Calculated properties

rock-salt YN (Fm-3m)
functional: the RPA on formation and cohesion (on r2SCAN's orbitals)
compound formation energy from RPA total energies: -1.92 eV per atom
E_coh (RPA): 6.44 eV per atom
expt.: formation enthalpy = -299.2 kJ/mol (cubic, 298 K), cohesive energy = 1197 kJ/mol (heats of formation)

Tb2SrO4 (#62)
functional: DFT (r2SCAN)
remark: 4f moments left out
magnetic moment: 0.0 μB/atom